Simulation summary

24R-silicon carbide by DFT (r2SCAN) -> square root of the per-axis mean-square displacement (MSD) of Si at 298 K 0.049 Å, square root of the per-axis mean-square displacement (MSD) of C at 298 K 0.054 Å
Fe6ZrGe6 [#191] by DFT (r2SCAN) -> square root of the per-axis mean-square displacement (MSD) of Zr at 298 K 0.065 Å, square root of the per-axis mean-square displacement (MSD) of Fe at 298 K 0.064 Å, square root of the per-axis mean-square displacement (MSD) of Ge at 298 K 0.072 Å
ordered Hg0.25Cd0.75Te [#115] by r²SCAN+rVV10 -> square root of the per-axis mean-square displacement (MSD) of Hg at 298 K 0.201 Å, square root of the per-axis mean-square displacement (MSD) of Cd at 298 K 0.160 Å, square root of the per-axis mean-square displacement (MSD) of Te at 298 K 0.141 Å
cubic yttrium oxyfluoride [#216] by DFT (r2SCAN) -> square root of the per-axis mean-square displacement (MSD) of Y at 298 K 0.063 Å, square root of the per-axis mean-square displacement (MSD) of O at 298 K 0.075 Å, square root of the per-axis mean-square displacement (MSD) of F at 298 K 0.078 Å
BiAuCaBa [#216] by r²SCAN+rVV10 -> square root of the per-axis mean-square displacement (MSD) of Ba at 298 K 0.133 Å, square root of the per-axis mean-square displacement (MSD) of Ca at 298 K 0.151 Å, square root of the per-axis mean-square displacement (MSD) of Au at 298 K 0.228 Å, square root of the per-axis mean-square displacement (MSD) of Bi at 298 K 0.128 Å
LiNi2P2 [I4/mmm] by DFT (r2SCAN) -> square root of the per-axis mean-square displacement (MSD) of Li at 298 K 0.153 Å, square root of the per-axis mean-square displacement (MSD) of Ni at 298 K 0.080 Å, square root of the per-axis mean-square displacement (MSD) of P at 298 K 0.075 Å
AlMgGd3S7 [#173] by DFT (r2SCAN) -> square root of the per-axis mean-square displacement (MSD) of Gd at 298 K 0.090 Å, square root of the per-axis mean-square displacement (MSD) of Mg at 298 K 0.089 Å, square root of the per-axis mean-square displacement (MSD) of Al at 298 K 0.087 Å, square root of the per-axis mean-square displacement (MSD) of S at 298 K 0.088 Å
AlSe (aluminum monoselenide) [#187] by r²SCAN+rVV10 -> square root of the per-axis mean-square displacement (MSD) of Al at 298 K 0.116 Å, square root of the per-axis mean-square displacement (MSD) of Se at 298 K 0.114 Å
RhPTe [#61] by DFT (r2SCAN) -> square root of the per-axis mean-square displacement (MSD) of Rh at 298 K 0.057 Å, square root of the per-axis mean-square displacement (MSD) of P at 298 K 0.064 Å, square root of the per-axis mean-square displacement (MSD) of Te at 298 K 0.061 Å
A-type lanthana by DFT (r2SCAN) -> square root of the per-axis mean-square displacement (MSD) of La at 298 K 0.076 Å, square root of the per-axis mean-square displacement (MSD) of O at 298 K 0.100 Å
pyrochlore Sc2Mn2O7 by r²SCAN+U -> square root of the per-axis mean-square displacement (MSD) of Mn at 298 K 0.050 Å, square root of the per-axis mean-square displacement (MSD) of Sc at 298 K 0.098 Å, square root of the per-axis mean-square displacement (MSD) of O at 298 K 0.070 Å
Bi2Ba2O7 [#74] by DFT (r2SCAN) -> square root of the per-axis mean-square displacement (MSD) of Ba at 298 K 0.097 Å, square root of the per-axis mean-square displacement (MSD) of Bi at 298 K 0.062 Å, square root of the per-axis mean-square displacement (MSD) of O at 298 K 0.096 Å